First-principles data

Calculations on LiNb₈O₁₄ (space group Pbam, no. 55) with HSE06 yield a computed direct gap E_g^dir of 0.24 eV. With HSE06, we obtain for CdI2-type cobalt(IV) oxide a computed direct gap E_g^dir of 2.70 eV. Calculations on SrZnCo₂F₈ (space group P2/m, no. 10) with HSE06 yield a computed direct gap E_g^dir of 5.01 eV. Calculations on Cs₂UAs₂O₉ (space group Pmmn, no. 59) with r²SCAN yield a computed direct gap E_g^dir of 2.79 eV and a computed band gap in the presence of spin-orbit coupling of 2.52 eV. With HSE06, we obtain for C₆H₃O₂NCl₂ (space group P1̄, no. 2) a computed direct gap E_g^dir of 3.32 eV and a computed band gap in the presence of spin-orbit coupling of 3.27 eV. Calculations on Cd₂Sn₂Sb₃As (space group C2, no. 5) with HSE06 yield a computed direct gap E_g^dir of 0.15 eV and a computed band gap in the presence of spin-orbit coupling of 0.00 eV. Calculations on Cs₃AgCa₂F₉ (space group C2/m, no. 12) with HSE06 yield a computed direct gap E_g^dir of 2.61 eV. With HSE06, we obtain for GaTi₂V₂Se₈ (space group Imm2, no. 44) a computed direct gap E_g^dir of 1.02 eV. With HSE06, we obtain for SrRh(BO₃)₂ (space group R3̄, no. 148) a computed direct gap E_g^dir of 1.78 eV. Calculations on CsRhCdH₆ (space group P312, no. 149) with HSE06 yield a computed direct gap E_g^dir of 4.13 eV and a computed band gap in the presence of spin-orbit coupling of 3.34 eV. With r²SCAN+rVV10, we obtain for I4Cl (space group P1) a computed direct gap E_g^dir of 1.10 eV and a computed band gap in the presence of spin-orbit coupling of 0.94 eV. Calculations on KSrB₅O₉ (space group P2₁/c, no. 14) with r²SCAN yield a computed direct gap E_g^dir of 5.84 eV. With HSE06, we obtain for GdCu₄Tl (space group F4̄3m, no. 216) a computed direct gap E_g^dir of 0.15 eV. With HSE06, we obtain for K3Pm2DySe6 (space group C2/m) (remark: 4f levels left out) a computed direct gap E_g^dir of 3.13 eV. With HSE06, we obtain for Tl₃IBrF (space group P2₁/m, no. 11) a computed direct gap E_g^dir of 3.28 eV, a computed band gap in the presence of spin-orbit coupling of 2.93 eV and a computed E_g^dir (with SOC) of 3.02 eV. Calculations on YP₃O₉ (yttrium polyphosphate) (space group P2₁/m, no. 11) with HSE06 yield a computed direct gap E_g^dir of 7.79 eV and a computed band gap in the presence of spin-orbit coupling of 7.79 eV.